{"compound": "solid Zr(C17H29)(C7H7) (C17H29 has SMILES CC(C)(C)c1cc(C(C)(C)C)[c-](C(C)(C)C)c1, C7H7 has SMILES C1=CC=C[CH-]C=C1)", "system": "molecular crystal, space group P21/c, 4 formula units per primitive cell", "method": "rev-vdW-DF2", "density [g/cm3]": 1.330, "unique-axis length [Å]": 20.988}
{"compound": "InF₃ surface with (011̄2) orientation", "system": "ligand transfer F* + AlCl(CH3)2 → CH3* + AlFCl(CH3), which hands CH3 to a top In atom (originally bonded to 6 F), 1.17 nm² cell", "method": "ωB97M-V//r2SCAN+rVV10", "remark": "r2SCAN+rVV10 missed its lab check on barriers; a more strongly bound state lies off this path", "E_a,overall (largest rise from any state to a later one, incl. desorption) [eV]": 1.78}
{"compound": "GaAs", "system": "Ta at an interstitial site, net spin 3 μB at charge +2 and 2 μB at charge +1", "method": "HISS", "remark": "this method missed its lab check", "E(2+/+) - E_VBM [eV]": 1.10, "E_CBM - E(2+/+) [eV]": 0.62}
{"compound": "hydroxylated, reconstructed SrO-terminated (001) surface of tetragonal SrTiO₃, with OH bridging two Sr and lattice OH, after replacing 0.8 OH per nm² by Br", "system": "1.21 nm² cell", "method": "r2SCAN+rVV10", "average Bader charge, before surface modification, on surface Sr atoms that receive 1 added Br [e]": 1.63, "mean net atomic charge (Bader) after modification, surface Sr with 1 added Br neighbors [e]": 1.62, "initial mean bond distance to back-bonded O neighbours, intact bonds, for surface Sr that takes up 1 added Br [Å]": 2.613, "average length of the unbroken Sr–O back bonds after surface modification, for surface Sr atoms with 1 added Br attached [Å]": 2.594}